Simulation summary

[r2SCAN meta-GGA] monolayer PbGeTe2 in the SnS structure, Ge and Te on top, Pb and Te at the bottom, optimized from a polar starting geometry (remark: not checked against measurements): effective charge from the dipole moment per metal atom divided by its polar displacement = 5.2 e